ceria (CeO2) [Fm-3m, cubic], Au interstitial
functional: DD-RSH-CAM
remark: a lower state may be missing; spin-orbit coupling matters here, and is left out; less sure for a partly filled d or f shell; r2SCAN misplaces the host's 4f levels; an unsure finite-size correction; this method missed its lab check
transition level above valence band (+5/+3): 0.87 eV
transition level below conduction band (+5/+3): 4.26 eV

Ga3AlP4 [P-43m, cubic], Ga-site Fe, ordered alloy
functional: r2SCAN with HSE06 band edges
remark: less sure for a partly filled d or f shell; a charge may not be stable; this method missed its lab check
transition level above valence band (-1/-2): 2.12 eV
transition level below conduction band (-1/-2): 0.17 eV

cubic La2O3, La-site Mg, lattice site of multiplicity 8 and Wyckoff letter a, bonded to 6 O, bond lengths averaging 2.45 Å
functional: HSE06
remark: r2SCAN misplaces the host's 4f levels; the host's gap may be too narrow; not checked against measurements
transition level above valence band (+2/+1): 0.83 eV
transition level below conduction band (+2/+1): 4.11 eV
transition level above valence band (+1/-1): 1.30 eV
transition level below conduction band (+1/-1): 3.64 eV

cubic Y2O3, Y-site vanadium, Y site with 6 O ligands, mean bond length 2.28 Å, net spin moment 0 μB when the charge is +2 and 1 μB when it is +1
functional: HISS
remark: this method missed its lab check
transition level above valence band (+2/+1): 2.00 eV
transition level below conduction band (+2/+1): 4.42 eV

4H-SiC, Si-site Mg neighboring Si-site B, kk configuration on Si sites, total magnetic moment 1 μ_B for q = -2 and 0 μ_B for q = -3, metastable configuration for q = -3
functional: HISS
remark: the pair isn't bound at some charges; this method missed its lab check
transition level above valence band (-2/-3): 2.47 eV
transition level below conduction band (-2/-3): 1.21 eV

Zn4SeS3 [P-43m, cubic], S-site Si, ordered alloy
functional: G0W0@r2SCAN + r2SCAN relaxation energies
remark: a charge may not be stable; the host's gap may be too narrow; not converged with the cell's size; not checked against measurements
transition level above valence band (+2/+1): 0.91 eV

MgO, O monovacancy neighboring Mg-site Ga, most stable geometry for each charge state
functional: DD-r2SCAN
remark: not checked against measurements
transition level above valence band (0/-1): 7.44 eV
pressure coefficient of the transition level's height above the valence band (0/-1): 50 meV/GPa
pressure coefficient of the transition level's depth below the conduction band (0/-1): 14 meV/GPa

As2Se3 [C2/m], Pd on As's site, on the 4i site with 3 Se neighbours at a mean 2.47 Å
functional: r2SCAN+rVV10 with HSE06 band edges + a polaron self-interaction correction
remark: less sure for a partly filled d or f shell; may be too deep; a charge may not be stable; this method missed its lab check
transition level above valence band (-1/-2): 0.55 eV
transition level below conduction band (-1/-2): 0.51 eV
transition level above valence band (-2/-3): 0.64 eV
transition level below conduction band (-2/-3): 0.42 eV